Within r2SCAN, CdZnSeS in R3m is found to have an ordinary refractive index of 2.463 and a refractive index for polarisation parallel to the c-axis of 2.493.
ordered SiTe₀.₅Se₁.₅ in Cm was studied in r2SCAN, where its refractive index for light polarized at θ = 63° from z and φ = 180° from x equals 2.050, its refractive index for light polarized at θ = 27° from z and φ = 0° from x equals 2.236 and its refractive index for light polarized along the b axis equals 2.578.
Ag2MgSiTe4 in I-42m was studied in r2SCAN, where its ordinary refractive index equals 2.772 and its refractive index for polarisation parallel to the c-axis equals 2.932.
Within r2SCAN and r2SCAN+rVV10, TiP₂S₆ in R3 is found to have an ordinary refractive index of 2.932 and a refractive index for polarisation parallel to the c-axis of 2.290.
CuGaGeS4 in I-4 was studied in r2SCAN, where its ordinary refractive index equals 2.671 and its refractive index for polarisation parallel to the c-axis equals 2.614.
Within r2SCAN, AlSiCN in P3m1 is found to have an ordinary refractive index of 2.316 and a refractive index for polarisation parallel to the c-axis of 2.311.
Within r2SCAN, RbCd(CO₃)F in P6̄c2 is found to have an ordinary refractive index of 1.639 and a refractive index for polarisation parallel to the c-axis of 1.516.
AgCuAl2S4 in I-42m was studied in r2SCAN, where its ordinary refractive index equals 2.344 and its refractive index for polarisation parallel to the c-axis equals 2.438.
ZnGaAlTeSe₃ in P1 was studied in r2SCAN, where its refractive index for light polarized at θ = 81° from z and φ = −43° from x equals 2.569, its refractive index for light polarized at θ = 58° from z and φ = 52° from x equals 2.594 and its refractive index for light polarized at θ = 33° from z and φ = −147° from x equals 2.621.
ABW-type CsAlSiO₄ was studied in r2SCAN, where its refractive index for light polarized along the a axis equals 1.585, its refractive index for light polarized along the b axis equals 1.585 and its refractive index for polarisation parallel to the c-axis equals 1.585. Measurements on CsAlSiO4 (phase not stated) find a refractive index of 1.574 (at 589 nm) and a refractive index of 1.574 (at 589 nm, optically isotropic).
Mg₃Sn(CO₃)₄ in R32 was studied in r2SCAN, where its ordinary refractive index equals 1.824 and its refractive index for polarisation parallel to the c-axis equals 1.619.
Within r2SCAN and r2SCAN+rVV10, K₂S₃ in Cmc2₁ is found to have a refractive index for light polarized along the a axis of 2.167, a refractive index for light polarized along the b axis of 1.768 and a refractive index for polarisation parallel to the c-axis of 1.942.
Y3AlS6 in Cmc21 was studied in r2SCAN, where its refractive index for light polarized along the a axis equals 2.403, its refractive index for light polarized along the b axis equals 2.356 and its refractive index for polarisation parallel to the c-axis equals 2.393.
Within r2SCAN and r2SCAN+rVV10, In₇S₁₀ in R32 is found to have an ordinary refractive index of 2.297 and a refractive index for polarisation parallel to the c-axis of 2.392.
ordered inverse spinel Zn₂SnO₄ in P4₁22 was studied in r2SCAN, where its ordinary refractive index equals 2.022 and its refractive index for polarisation parallel to the c-axis equals 2.021. Experiment gives Zn2SnO4 (Fd-3m) a refractive index of 2.
Within r2SCAN, BaSrMgSbAs in Cmc2₁ is found to have a refractive index for light polarized along the a axis of 2.939, a refractive index for light polarized along the b axis of 2.846 and a refractive index for polarisation parallel to the c-axis of 2.913.
La₂Cu₂O₂TeSe in P4mm was studied in r2SCAN, where its ordinary refractive index equals 2.822 and its refractive index for polarisation parallel to the c-axis equals 2.613.
Within r2SCAN, Ag3PtF7 in Cm is found to have a refractive index for light polarized along the b axis of 1.878, a refractive index for light polarized at θ = 69° from z and φ = 180° from x of 1.887 and a refractive index for light polarized at θ = 21° from z and φ = 0° from x of 1.973.
PtGeSe in Pca2₁ was studied in r2SCAN, where its refractive index for light polarized along the a axis equals 4.367, its refractive index for light polarized along the b axis equals 4.361 and its refractive index for polarisation parallel to the c-axis equals 4.398.
Within r2SCAN, InTaO₄ in Pnc2 is found to have a refractive index for light polarized along the a axis of 2.162, a refractive index for light polarized along the b axis of 2.162 and a refractive index for polarisation parallel to the c-axis of 2.084.
Within r2SCAN and r2SCAN+rVV10, AuCN in P6mm is found to have an ordinary refractive index of 2.500 and a refractive index for polarisation parallel to the c-axis of 2.510.
Within r2SCAN, CsC4O3SF9 in P21 is found to have a refractive index for light polarized along the b axis of 1.428, a refractive index for light polarized at θ = 85° from z and φ = 180° from x of 1.430 and a refractive index for light polarized at θ = 5° from z and φ = 0° from x of 1.441.
Within r2SCAN, LiNbO3-type ZnGeO₃ is found to have an ordinary refractive index of 2.080 and a refractive index for polarisation parallel to the c-axis of 2.055.
AgCu₂TaSe₄ in P4̄2m was studied in r2SCAN and r2SCAN+rVV10, where its ordinary refractive index equals 2.533 and its refractive index for polarisation parallel to the c-axis equals 2.412.